DFT results

When AgMg2InTe4 (Pmn21, no. 31) is calculated with r2SCAN, the density is 4.77 g/cm³, the energy above competing phases is 11 meV/atom and the cohesive energy is 2.93 eV/atom.
We ran r2SCAN+rVV10 on Ba3As2 (Cmcm, no. 63) and found that its volume is 39.5 Å³ per atom.
When SrRuP (P4/nmm, no. 129) is calculated with r2SCAN+rVV10, the theoretical band gap is 0.00 eV.
We ran PBEsol on Nd4CdS5F4 (P4/nmm, no. 129) and found that its volume is 17.9 Å³ per atom.
When K2BiF5 (Cmcm, no. 63) is calculated with r2SCAN, the volume is 17.8 Å³ per atom.
We ran RPBE on LaPd2P2(103) surface (I4/mmm, no. 139) and found that its adsorption energy of C by RPBE is 3.55 eV, its adsorption energy of CH3 by RPBE is 1.01 eV and its adsorption energy of C less that of CH3 by RPBE is 2.54 eV.
When La (P63/mmc) is measured, the work function is 3.4 eV (polycrystal, preferred literature value). We ran r2SCAN on bcc La(100) surface and found that its work function is 2.58 eV.
When NaBiF6 (R-3, no. 148) is calculated with r2SCAN+rVV10, the formation energy is -2.37 eV per atom.
When TiC/1.2 nm HfO2/0.4 nm SiO2 (O plane: 3 C, contact plane: 2 Hf + 2 Ta) is calculated with drift-diffusion with the PBEsol barrier (HSE06 oxide band edges), the threshold voltage is 0.343 V and the channel charge is 8.38 10¹²/cm².
When Li2Nb8Rh7Pt2 (I4/mmm) is calculated with r2SCAN+rVV10, the magnetic moment is 0.00 μB per atom.
When HfO(TeO3) (P21/c, no. 14) is calculated with r2SCAN+rVV10, the formation energy is -2.46 eV per atom.
When AlHF2 (P-1, no. 2) is calculated with r2SCAN, the density is 2.70 g/cm³, the energy above competing phases is 30 meV/atom and the cohesive energy is 4.49 eV/atom.